## MnZrGe2 (Pbam)
r2SCAN results
shear modulus G: 79 GPa
Young's modulus of elasticity: 184 GPa

## NiAs-type MnSb (P63/mmc)
r2SCAN+rVV10 results
magnetization M: 1.8 μB/atom
experimental value: saturation moment per atom = 1.75 μB

## Ca2Si5N8 (Cc), (110) surface
band alignment in G0W0 (on r2SCAN's bands) results
G0W0 ionization potential of the most stable surface: 6.79 eV
E_vac − E_CBM (G0W0, most stable face): 1.37 eV

## Cr2O5P (C2/c)
r2SCAN+U+rVV10 results
magnetization M: 0.0 μB/atom